Q: What does DFT-HSE06 give for BaCaMgMoO6 (space group F-43m)?
A: The formation energy from the elements is -2.66 eV atom⁻¹.

Q: What does DFT-PBEsol give for Y4GaAu3 (space group Cm)?
A: The formation energy from the elements is -0.83 eV atom⁻¹.

Q: What does DFT (LDA) give for Pt5P2 (space group C2/c, monoclinic) (remark: doubtful: it includes the strain energy of another functional's geometry)?
A: The formation energy from the elements is -0.41 eV atom⁻¹.

Q: What does PET-MAD-S 1.6 (machine-learned potential) give for Y3Pd2Al7 (space group R-3m, rhombohedral)?
A: The formation energy from the elements is -0.76 eV atom⁻¹.

Q: What does DFT-r2SCAN give for GdCuIn (space group P-62m) (remark: doubtful: it relaxed to a cell whose proportions differ from the given one's by over 8%)?
A: The formation energy from the elements is -0.46 eV atom⁻¹.

Task: estimate the DFT-r2SCAN result for CaLa2Ag6 (space group P6/mmm, hexagonal).
Answer: formation energy from the elements -0.27 eV atom⁻¹

Task: estimate the DFT-r2SCAN result for ordered Hf0.5Ti0.5PtSe3Te (space group P1, triclinic) (remark: doubtful: it includes the strain energy of another functional's geometry).
Answer: formation energy from the elements -0.80 eV atom⁻¹

Q: What does MACE-MPA-0 (machine-learned potential) give for YbCuSb2 (space group P4/nmm, tetragonal)?
A: The formation energy from the elements is -0.52 eV atom⁻¹.

Q: What does DFT-PBEsol give for ordered Y2ZrAs2.5P0.5 (space group Cm, monoclinic)?
A: The formation energy from the elements is -1.48 eV atom⁻¹.

Task: estimate the rVV10 result for a sheet of GaAl3N3Sb (space group P3m1) (1 layer).
Answer: formation energy from the elements -0.93 eV atom⁻¹

Task: estimate the vdW-DF3-opt1 result for ZrS2 (space group R-3m, rhombohedral).
Answer: formation energy from the elements -1.71 eV atom⁻¹
When ZrS2 (P-3m1) is measured, the formation enthalpy is -135.3 kcal/mol (298 K).

Task: estimate the DFT (LDA) result for Ir2Sn3 (space group C2/c, monoclinic) (remark: doubtful: it includes the strain energy of another functional's geometry).
Answer: formation energy from the elements -0.11 eV atom⁻¹

Q: What does DFT-PBEsol give for Sr3PbSb2O (space group I4mm, tetragonal)?
A: The formation energy from the elements is -1.34 eV atom⁻¹.

Q: What does DFT-r2SCAN give for Hf3NbC2Si2 (space group P3m1, trigonal)?
A: The formation energy from the elements is -0.80 eV atom⁻¹.

Q: What does MACE-MPA-0 (machine-learned potential) give for La2Co2PbGe3Si2 (space group C2, monoclinic)?
A: The formation energy from the elements is -0.48 eV atom⁻¹.

Q: What does rVV10 give for a two-dimensional structure of In2SSe2 (space group C2/m, monoclinic) (1L)?
A: The formation energy from the elements is -0.43 eV atom⁻¹.